PBE predicts that tetragonal ordered Sn0.2Si0.8C (#119) ((100)-plane biaxial strain: +1.5%, cell clamped out of plane) (remark: doubtful) has a harmonic average of the effective mass of holes over crystal directions of 0.530 m_e.

revTPSS gives tetragonal PbSnTi2O6 (#123) (in the unit cell of PbSnZr2O6) (remark: doubtful) a harmonic average of the effective mass of holes over crystal directions of 0.481 m_e.

r2SCAN gives orthorhombic lanthanum dititanate (#36) (remark: doubtful) a harmonic average of the effective mass of holes over crystal directions of 3.948 m_e.

PBE+D3(BJ) gives orthorhombic InB3N3As (#25) (remark: doubtful) a harmonic average of the effective mass of holes over crystal directions of 0.503 m_e.

r2SCAN predicts that Y2InGaO6 (R3) (at 12 GPa) (remark: doubtful) has a harmonic average of the effective mass of holes over crystal directions of 2.441 m_e.

PBE+D3(BJ) gives tetragonal PbZnO2 (#129) ((001) in-plane biaxial strain of +1%) a harmonic average of the effective mass of holes over crystal directions of 0.770 m_e.

PBEsol predicts that tetragonal yttrium oxytelluride (#139) ((001)-plane biaxial strain: +2%, cell clamped out of plane) has a harmonic average of the effective mass of holes over crystal directions of 0.429 m_e, a strain energy E_s of 10.34 meV/atom and an average in-plane stress (tensile positive) of 4.416 GPa.

PBEsol predicts that tetragonal HfZrGe2O8 (#119) has a harmonic average of the effective mass of holes over crystal directions of 2.329 m_e, an isotropic shear modulus μ (Hill approximation) of 88.13 GPa, a Young's modulus E in the Hill approximation of 232.1 GPa, an elastic tensor component C11 of 370.6 GPa and an elastic tensor component C12 of 81.48 GPa.

r2SCAN gives monoclinic Mg5Zn2O7 (#12) a harmonic average of the effective mass of holes over crystal directions of 2.091 m_e.

rev-vdW-DF2 gives orthorhombic Al2B2N3As (#25) a harmonic average of the effective mass of holes over crystal directions of 1.494 m_e.

PBE+D3 gives NaGe3P3 (Pmc21) (-1% biaxial strain in the (001) plane) (remark: doubtful) a harmonic average of the effective mass of holes over crystal directions of 1.071 m_e.

PBE gives monoclinic zirconia (#14) ((001) in-plane biaxial strain of +2.25%) (remark: doubtful) a harmonic average of the effective mass of holes over crystal directions of 2.396 m_e.